Computed values

Formula & System & Method & Remark & Result \\
\hline
a-InGaZnO (In:Ga:Zn = 2:1:2) & H atom (neighbours Zn at 1.54 Å (which has 3 O), Zn at 1.94 Å (4 O); nearest O at 2.48 and 2.51 Å) at interstitial H (charge -1; as H on metal; nearest metals Zn at 1.5 Å, Zn at 1.9 Å, Zn at 2.3 Å, In at 2.7 Å and Zn at 3.3 Å) & LAK on r²SCAN geometries & such values missed their lab check, which had only other elements; a learned potential made the glass; usually not the lowest form at this charge; includes a lasting rearrangement of the glass & ²H C_Q 0.072 MHz; quadrupole asymmetry parameter η 0.21 \\
freestanding (011)-oriented ZrO2 thin film 8 cation layers thick, cut from the ferroelectric orthorhombic Pca2_1 phase & polar axis c, at +3% biaxial strain, with 1 × (OH⁻ added on the positive face and H⁺ added on the negative face) per 40 Å² cell & r²SCAN+rVV10 & not checked against measurements; sensitive to the arrangement of H & electron potential energy in vacuum outside the positive polar surface minus that outside the negative one 1.68 eV \\